DFT results

## ScYGe [I4/mmm]
WC results
density of states N(E) averaged over approximately E_F ± 0.2 eV: 1.291 states/eV per atom

## Au7Ir [Fm-3m]
DFT (r2SCAN) results
density of states N(E) averaged over approximately E_F ± 0.2 eV: 0.543 states/eV per atom
VRH shear modulus G: 15.04 GPa
VRH-averaged elastic modulus E: 43.86 GPa
C11: 184.6 GPa
C12: 170.6 GPa
C44: 25.01 GPa